Simulation summary

## Mg3Cu2In in P4/mmm, +1.5% biaxial strain in the (001) plane
PBEsol+SOC results
computed energy band gap: 0.0 eV

## Zr<sub>3</sub>Rh<sub>2</sub>Cu in P4/mmm, No. 123
OFR2 results
density of states within about 0.4 eV of the Fermi energy: 0.841 states/eV per atom

## Ti<sub>6</sub>BAs<sub>2</sub> in P-62m, No. 189, lattice fixed to that of Ti<sub>6</sub>BP<sub>2</sub>
HSE results
density of states within about 0.2 eV of the Fermi energy: 0.261 states/eV per atom

## Sc<sub>4</sub>Co in I4/m, No. 87, (100)-plane biaxial strain: +1%, cell clamped out of plane
HSE results
computed energy band gap: 0.0 eV

## TmBi2O4Br in P4/mmm, +1.5% biaxial strain in the (001) plane, other dimensions held
HSE results
density of states within about 0.2 eV of the Fermi energy: 0.398 states/eV per atom
near-E<sub>F</sub> spin polarization: -100 %
largest on-site spin moment: 1.945 μ_B

## Mg<sub>2</sub>CdZn<sub>3</sub>Se<sub>6</sub> in P3m1, No. 156
HSE results
computed energy band gap: 2.3 eV

## AgBTe<sub>2</sub> in I-42d, No. 122
r2SCAN+rVV10 results
electron band mass: 0.39 m0

## In<sub>2</sub>Ga<sub>2</sub>NAs<sub>3</sub> in Cm, No. 8
vdW-DF-C09 results
atomic volume: 22 Å^3/atom